Q: What does r²SCAN+rVV10 give for B2AsP (P-4m2) (temperature: 300)?
A: The lattice thermal conductivity along the most conductive direction at 300 K (BTE, r2SCAN) is 450.31 W/m-K, the mean κ_lat at 300 K with no phonon–isotope scattering (r2SCAN phonon BTE) is 447.75 W/m-K, the four-phonon scattering rate of heat-carrying phonons normalized to their total rate at 300 K (Boltzmann equation, r2SCAN functional) is 4.5 %, the κ-weighted median phonon MFP (r2SCAN, BTE, 300 K) is 742.7 nm, the aa component of the lattice thermal conductivity tensor at 300 K (BTE with r2SCAN force constants) is 450.31 W/m-K and the BTE-calculated b-direction phonon thermal conductivity κph at 300 K in r2SCAN is 450.31 W/m-K.

Task: estimate the r²SCAN+rVV10 result for L21 SnTiRu2 (temperature: 300).
Answer: lattice thermal conductivity along the most conductive direction at 300 K (BTE, r2SCAN) 21.08 W/m-K, mean κ_lat at 300 K with no phonon–isotope scattering (r2SCAN phonon BTE) 26.09 W/m-K, four-phonon scattering rate of heat-carrying phonons normalized to their total rate at 300 K (Boltzmann equation, r2SCAN functional) 4.7 %, κ-weighted median phonon MFP (r2SCAN, BTE, 300 K) 34.0 nm, aa component of the lattice thermal conductivity tensor at 300 K (BTE with r2SCAN force constants) 21.08 W/m-K and BTE-calculated b-direction phonon thermal conductivity κph at 300 K in r2SCAN 21.08 W/m-K